Computed values

gas-phase dissociative ionization e⁻ + Ni(OMe) → Ni + OCH3⁺ (rearranged) + 2 e⁻ by B2GP-PLYP-D3(BJ)//ωB97X-D3(BJ) (remark: not checked against measurements; the double hybrid and the other functionals disagree; spin-contaminated; an electronic state is unsure) -> thermodynamic threshold energy at 0 K 9.14 eV
the gas-phase dissociative ionization e⁻ + GaH2(OH2) → GaH2 + H2O⁺ + 2 e⁻ by B2GP-PLYP-D3(BJ)//ωB97X-D3(BJ) (remark: not checked against measurements) -> thermodynamic threshold energy at 0 K 12.85 eV
the gas-phase dissociative electron attachment e⁻ + GeMe(OH) → GeMe⁻ + OH by CCSD(T)//ωB97X-D3(BJ) (remark: not checked against measurements) -> thermodynamic threshold energy at 0 K 3.61 eV
the gas-phase dissociative ionization e⁻ + ZnH(vinyl) → ZnH⁺ + C2H3 + 2 e⁻ by PBE0-D3(BJ)//ωB97X-D3(BJ) (remark: not checked against measurements) -> thermodynamic threshold energy at 0 K 11.24 eV